DFT results

According to r2SCAN meta-GGA, ordered chalcopyrite ZnSnP$_{2}$ has a cell volume per atom of 23 Å3/atom.
At the r2SCAN meta-GGA level, Cu$_{2}$MnAl Heusler alloy [Fm$\bar{3}$m] shows a net magnetization of 0.9 μB/atom. Experimentally, Cu2MnAl (Fm-3m) has a saturation moment per atom of 1 μB (extrapolated to 0 K).
According to r2SCAN meta-GGA, YAuZn$_{4}$ [P$\bar{6}$m2] has a bulk modulus B of 102 GPa.
According to r²SCAN+U, NaMnVO$_{4}$ [Pnma] has a density of 3.70 g/cm3 and a ΔE vs. competing phases of -14 meV/atom.
According to a fit to the RPA's screening (on r²SCAN's bands), WS$_{2}$ [P6$_{3}$/mmc] has a range-separation parameter of the model dielectric function of 1.42 Å⁻¹.
At the HSE06 hybrid DFT level, langasite-type Ca$_{3}$Ga$_{3}$NbSi$_{2}$O$_{14}$ shows a calculated minimum vertical gap between the valence and conduction bands of 5.51 eV, a density of 4.10 g/cm3 and a ΔE vs. competing phases of -2 meV/atom. As measured, it has a density of 4.15 g/cm³ (langasite type, single crystal, 298 K).
At the r2SCAN meta-GGA level, Nb$_{3}$Co(210) [Pm$\bar{3}$n] shows a work function φ of 4.0 eV.
At the r2SCAN meta-GGA level, YCo$_{2}$In [Pmma] (remark: the magnetic order is undecided) shows a net magnetization of 0.0 μB/atom.
According to phonons at Γ and the response to a field (r²SCAN), ScAlCO [R$\bar{3}$m] (temperature: 900, bands: hse06, carriers: electrons, doping: 19) has a static dielectric constant ε$_{s}$ (AMSET input) of 21.8 and an effective POP energy of 75 meV.
According to r²SCAN's bands fitted to HSE06's (with spin-orbit coupling), ZnInAsTe [R3m] has a HSE06 band gap of the underlying bands, including spin–orbit coupling of 0.81 eV.
According to r2SCAN meta-GGA, anti-CdI2-type Ti$_{2}$O [P$\bar{3}$m1] has an electron–phonon coupling constant times mean square phonon energy (r2SCAN, including any spin–orbit correction) of 338 meV² and a logarithmically averaged phonon energy ħω_log of 33.2 meV.
At the r2SCAN meta-GGA level, As$_{2}$S$_{3}$ [P2$_{1}$/c] (remark: the doped crystal may be unstable) shows an electron-phonon coupling strength calculated with r2SCAN for 0.05 added electrons per atom of 1.98, an α²F-weighted log-average phonon energy from r2SCAN with 0.05 excess electrons per atom of 9.2 meV, an anisotropic T$_{c}$ at a doping of 0.05 electrons per atom (r2SCAN) of 19.0 K and a r2SCAN superconducting transition temperature at a doping of 0.05 electrons per atom of 19.1 K.
According to Boltzmann equation in the hybrid HSE06, AgCo4GaSe8 [F-43m] has a HSE06 BTE fraction of phonon thermal conductivity arising from intermode tunneling at 300 K of 2.65 %, a ratio of maximum to minimum directional lattice thermal conductivity at 300 K from the Boltzmann transport equation with HSE06 of 1.00, a κ$_{L}$ along the lowest-κ direction at 300 K (HSE06, BTE) of 8.71 W m-1 K-1, a mode-averaged phonon linewidth normalized by frequency at 300 K with the HSE06 hybrid functional of 0.8 % and an orientation-averaged phonon thermal conductivity at 300 K calculated with the HSE06 hybrid functional of 8.71 W m-1 K-1.
According to r²SCAN+rVV10, Zr$_{3}$WN$_{6}$ [Cmc2$_{1}$] has a net magnetization of 0.0 μB/atom.
According to r²SCAN's bands fitted to HSE06's (with spin-orbit coupling), ordered In$_{0.75}$Al$_{0.25}$P [I$\bar{4}$2m] (temperature: 900, bands: hse06, carriers: electrons, doping: 19) has a HSE06 band gap of the underlying bands, including spin–orbit coupling of 1.96 eV.
At the AMSET without the carriers' screening of phonons (r²SCAN's bands fitted to HSE06's, with spin-orbit coupling) level, Cs$_{3}$Bi$_{7}$Se$_{12}$ [Cm] shows an electron mobility at 600 K (AMSET) of 22 cm² V⁻¹ s⁻¹, an AMSET power factor at 600 K and optimal electron doping of 3.1 μW/(cm K²), an AMSET-predicted Seebeck coefficient α at 600 K for 10¹⁹ cm⁻³ electron doping of -264 μV/K, a maximum figure of merit zT under electron doping at 600 K using an assumed lattice thermal conductivity of 0.17, a μ$_{e}$ (AMSET, 600 K, second-best axis) of 28 cm² V⁻¹ s⁻¹ and a Fröhlich scattering rate for electrons in the pristine material at 600 K of 234.1 per ps.